Calculations on a neutral silver vacancy defect (VAg) in monoclinic silver zinc gallium sulfide (AgZnGaS₃) [Cm, No. 8] (Ag-rich regime) with r2SCAN+rVV10 yield a defect formation energy of 0.78 eV.
With r2SCAN+U, we obtain for a neutral V vacancy in Ti2VO4 [C2/m] (V-rich) a defect formation energy of -1.52 eV.
With DFT (r2SCAN), we obtain for a neutral Nb vacancy in Nb2MoO8 [P1] (Nb-rich) a defect formation energy of 13.77 eV.
With DFT (PBEsol), we obtain for a neutral indium vacancy defect (VIn) in orthorhombic calcium indium nitride (Ca₂InN) [Cmcm, No. 63] (In-rich regime) a defect formation energy of 1.28 eV.
With r2SCAN+rVV10, we obtain for a neutral antimony vacancy defect (VSb) in trigonal Bi₂SSbTe₂ [P3̄m1, No. 164] (Sb-rich regime) a defect formation energy of 1.92 eV.
With DFT (r2SCAN), we obtain for a neutral N vacancy in YHfZr2N4 [Cmmm] (N-rich) a defect formation energy of 3.81 eV.
With DFT (r2SCAN), we obtain for a neutral oxygen vacancy defect (VO) in monoclinic Cs₂Ti₅O₁₁ (cesium pentatitanate) [C2/m, No. 12] (O-rich regime) a defect formation energy of 5.65 eV.
With DFT (r2SCAN), we obtain for a neutral sulfur vacancy defect (VS) in orthorhombic Cu₂HgS₄Si [Pmn2₁, No. 31] (S-rich regime) a defect formation energy of 1.99 eV.
Calculations on a neutral selenium vacancy defect (VSe) in trigonal Cd₅SSe₄ [P3m1, No. 156] (Se-rich regime) with r2SCAN+rVV10 yield a defect formation energy of 2.87 eV.
Calculations on a neutral gallium vacancy defect (VGa) in tetragonal GaN₄PZn₂ [I4̄, No. 82] (Ga-rich regime) with DFT (r2SCAN) yield a defect formation energy of 7.04 eV.
Calculations on a neutral zinc vacancy defect (VZn) in wurtzite-derived zinc antimony nitride [Cmc2₁, No. 36] (Zn-rich regime) with DFT (r2SCAN) yield a defect formation energy of 3.28 eV.
With DFT (r2SCAN), we obtain for a neutral oxygen vacancy defect (VO) in alpha-quartz-type gallium(III) arsenate (O-rich regime) a defect formation energy of 2.86 eV.